Calculated properties

r2SCAN meta-GGA predicts that Sb at the La position (Sb_{La}) in A-type La₂O₃ (charge -2, on the O site with 4 La at 2.37 to 2.45 Å) (remark: such values missed their lab check, which had only other elements) has a La 3d EB(defective) − EB(pristine) in the initial-state picture for an atom 5.3 Å from the defect centre of -0.52 eV and a La 3d EB(defective) − EB(pristine) in the initial-state picture for an atom 5.5 Å from the defect centre of -0.35 eV.
r2SCAN meta-GGA predicts that [11̄00] symmetric tilt grain boundary with (336̄7) boundary plane in hcp Ru (remark: not checked against measurements) has a work of separation from the relaxed surface energies of the pristine crystal of 5.08 J/m² and a work of separation of the perfect crystal along the grain boundary planes of 6.92 J/m².